First-principles data

When the Li<sub>2</sub>Te (111)/CaMg<sub>2</sub>Sb<sub>2</sub> (0001) heterojunction is calculated with r²SCAN+rVV10 with HSE06 band edges, the valence band step from CaMg<sub>2</sub>Sb<sub>2</sub> to Li<sub>2</sub>Te is -1.80 eV and the conduction band step from CaMg<sub>2</sub>Sb<sub>2</sub> to Li<sub>2</sub>Te is -0.0515 eV.
When the SiO<sub>2</sub> (100) [P4<sub>1</sub>2<sub>1</sub>2]/Ca<sub>2</sub>SiO<sub>4</sub> (100) heterojunction is calculated with r²SCAN+rVV10 with HSE06 band edges, the valence band step from Ca<sub>2</sub>SiO<sub>4</sub> to SiO<sub>2</sub> is -1.26 eV and the conduction band step from Ca<sub>2</sub>SiO<sub>4</sub> to SiO<sub>2</sub> is 0.363 eV.